Computed values

crystal; space group; system; method; remark; result; observed
Li₂MgHgF₆; R3; +2% uniaxial strain along [0001]; DFT-r2SCAN; -; "a-axis length 5.207 angstrom; c-axis lattice parameter 14.31 angstrom; ρ 5.229 g/cm^3; mean distance to the closest neighbouring atom 1.963 angstrom; minimum first-shell coordination distance d_min of Hg 2.233 angstrom; d_max from Hg to its first coordination shell 2.406 angstrom"; -
alpha′-CoFe; -; -; DFT-r2SCAN; -; "a-axis length 2.838 angstrom; ρ 8.339 g/cm^3; mean distance to the closest neighbouring atom 2.458 angstrom; average distance between Fe and its 8 nearest neighbours 2.458 angstrom"; a = 2.856 Å (wairauite), density 8.2 g/cm³ (wairauite)
HfZrMo2N4; P2/m; -; DFT-PBEsol; -; "a-axis length 5.051 angstrom; lattice parameter b 2.959 angstrom; c-axis lattice parameter 5.767 angstrom; ρ 9.971 g/cm^3; mean distance to the closest neighbouring atom 2.198 angstrom; cell angle beta (conventional cell) 90.09 °"; -
In₂Al₅As₄P₃; R3m; +0.5% biaxial strain in the (0001) plane; DFT-r2SCAN; -; "a-axis length 4.056 angstrom; c-axis lattice parameter 69.24 angstrom; ρ 3.824 g/cm^3; mean distance to the closest neighbouring atom 2.450 angstrom; minimum first-shell coordination distance d_min of In 2.519 angstrom; d_max from In to its first coordination shell 2.565 angstrom"; -
PbGe₃Se₂Te₂; Cm; -; DFT-PBEsol; doubtful; a-axis length 13.98 angstrom; -
YScPdCu; Amm2; -; DFT-r2SCAN; -; "a-axis length 4.418 angstrom; lattice parameter b 3.561 angstrom; c-axis lattice parameter 10.21 angstrom; ρ 6.280 g/cm^3; mean distance to the closest neighbouring atom 2.770 angstrom"; -
InAu₂Sb; Pm; +1.5% uniaxial strain along [010]; DFT-r2SCAN; -; "a-axis length 4.102 angstrom; lattice parameter b 3.987 angstrom; c-axis lattice parameter 5.575 angstrom; ρ 11.79 g/cm^3; mean distance to the closest neighbouring atom 2.803 angstrom; minimum first-shell coordination distance d_min of Sb 2.810 angstrom"; -
NbP2; C2/m; +3.6% uniaxial strain along [010]; DFT-r2SCAN; -; "a-axis length 8.855 angstrom; lattice parameter b 3.414 angstrom; c-axis lattice parameter 7.497 angstrom; ρ 5.212 g/cm^3; mean distance to the closest neighbouring atom 2.466 angstrom; minimum first-shell coordination distance d_min of P 2.192 angstrom"; unstrained NbP2 (C2/m): density 5.392 g/cm³ (X-ray)